{"formula": "ordered Zn0.25Mg0.75S", "sg": "Fmm2, orthorhombic", "xc": "HSE06", "effective mass of electrons [mₑ]": 0.25}
{"formula": "Sr3Ta2O8", "sg": "R-3m", "xc": "LDA", "effective mass of electrons [mₑ]": 0.42}
{"formula": "AgLaSe3Sr", "sg": "P21/m, monoclinic", "xc": "r²SCAN", "effective mass of electrons [mₑ]": 0.42}
{"formula": "Ag6CsRbSe4", "sg": "Cm, monoclinic", "xc": "r²SCAN", "effective mass of electrons [mₑ]": 0.16}
{"formula": "bismuth diselenide", "sg": "C2/m, monoclinic", "xc": "rev-vdW-DF2", "remark": "doubtful", "effective mass of electrons [mₑ]": 0.20}
{"formula": "BeGe2MgP3Sb", "sg": "P1, triclinic", "xc": "r²SCAN", "effective mass of electrons [mₑ]": 0.24}
{"formula": "CdCsF5K2", "sg": "Immm, orthorhombic", "xc": "HSEsol", "effective mass of electrons [mₑ]": 0.52}
{"formula": "Pb5SrTe6", "sg": "P-31m, trigonal", "xc": "HSE06", "effective mass of electrons [mₑ]": 0.18}
{"formula": "As2O8Zn3", "sg": "P-1, triclinic", "xc": "PBEsol+U", "effective mass of electrons [mₑ]": 0.31}
{"formula": "AsBiNi4Sb2Zr3", "sg": "I222, orthorhombic", "xc": "GAM", "effective mass of electrons [mₑ]": 0.43}
{"formula": "Mg2GaSbN4", "sg": "Pmc21", "xc": "GLLB-SC", "effective mass of electrons [mₑ]": 0.22}
{"formula": "Au3S3SeTa", "sg": "R3m, rhombohedral", "xc": "r²SCAN", "effective mass of electrons [mₑ]": 0.23}